First-principles data

Q: What does PBE0-D3(BJ)//ωB97X-D3(BJ) give for gaseous Cr(CO)4(CNMe)⁺ (quartet, cation of: tetracarbonyl(methyl isocyanide)chromium) (remark: a ground state's spin is unsure)?
A: The electronic energy of the doublet relative to the quartet is 0.03 eV.

Task: estimate the r2SCAN-D4//ωB97X-D3(BJ) result for gaseous CoCp(NCMe)⁺ (quartet, rearranged, cation of: (acetonitrile)(cyclopentadienyl)cobalt) (remark: the doublet is spin-contaminated, so the true gap may differ much).
Answer: electronic energy of the doublet relative to the quartet 0.23 eV

Q: What does B2GP-PLYP-D3(BJ)//ωB97X-D3(BJ) give for gaseous NiF(iPr-amd)⁺ (quartet, cation of: (N,N'-diisopropylacetamidinato)fluoronickel) (remark: the doublet is spin-contaminated, so the true gap may differ much; a ground state's spin is unsure)?
A: The electronic energy of the doublet relative to the quartet is 0.08 eV.

Q: What does ωB97M-V//ωB97X-D3(BJ) give for gaseous CoCp(PMe3)⁺ (quartet, cation of: (cyclopentadienyl)(trimethylphosphine)cobalt) (remark: the doublet is spin-contaminated, so the true gap may differ much)?
A: The electronic energy of the doublet relative to the quartet is 0.48 eV.